Sn2CaO3 (Pnma, no. 62), two-dimensional (2D) nanosheet, 1L nanosheet; HISS; ionization potential 5.57 eV
ordered Mg0.2Cd0.8O (I-4, no. 82), (100) surface plane, film thickness 15.7 Å; PBEsol; ionization potential 5.74 eV
AlBN2 (P-4m2, no. 115), (100) surface plane, film thickness 12.6 Å; TASK; ionization potential 5.51 eV
ScRbTe2 (R-3m, no. 166), (11-20) surface plane, film thickness 4.3 Å; TASK; ionization potential 5.02 eV
cuprite cuprous oxide, (311) surface plane, film thickness 7.6 Å; r2SCAN+D4; ionization potential 5.27 eV [experiment: Cu2O (Pn-3m): ionisation energy = 5.15 eV (photoemission threshold)]
Ba2Si (dibarium silicide) (Pnma, no. 62), (001) surface plane, film thickness 14.9 Å; optB88-vdW; ionization potential 2.18 eV
ReTe2 (rhenium ditelluride) (P-1, no. 2), two-dimensional (2D) nanosheet, 2-layer slab; r2SCAN+rVV10+SOC; ionization potential 4.63 eV
CdCa2O3 (Immm, no. 71), (001) surface plane, film thickness 10.0 Å; LDA; ionization potential 3.33 eV
ZrNaRb2OF5 (I4mm, no. 107), (100) surface plane, film thickness 6.1 Å; PBEsol; ionization potential 6.19 eV
Zn2HgMgTe4 (P3m1, no. 156), (11-20) surface plane, film thickness 8.8 Å; PBEsol; ionization potential 5.34 eV
HgCd2SeTe2 (Cm, no. 8), (010) surface plane, film thickness 9.0 Å; MS2; ionization potential 5.39 eV
GaIn3Se3S, Zn on the Ga site (next to 1 In, 1 S and 2 Se) in a sheet, 1/4 substitution; HSE06; ionization potential 6.19 eV